Calculated properties

cubic C (carbon) [Fd3̄m, #227], Se substitutional, charge +1, spin 1/2, about Cs symmetry, nucleus: C with 3 C at 1.49 to 1.54 Å and 1 Se at 1.80 Å, 1.8 Å from the atom with the most spin, mean of 2 alike; DFT-HSE06; smallest-magnitude principal value of the ¹³C hyperfine tensor 72.1 MHz; ¹³C hyperfine tensor eigenvalue with the second-largest absolute value 73.8 MHz; principal ¹³C hyperfine coupling constant of largest magnitude 120 MHz; core contribution to A_iso(¹³C) -17.5 MHz
3C-silicon carbide, defect pair of C on the Si site and a vacant Si site, 3C polytype, charge -1, spin 3/2, about Cs symmetry, nucleus: C with 3 Si at 1.83 Å, 3.62 Å from the atom with the most spin; DFT-HSE06; smallest-magnitude principal value of the ¹³C hyperfine tensor 30.9 MHz; ¹³C hyperfine tensor eigenvalue with the second-largest absolute value 31.1 MHz; principal ¹³C hyperfine coupling constant of largest magnitude 79.7 MHz; core contribution to A_iso(¹³C) -18.5 MHz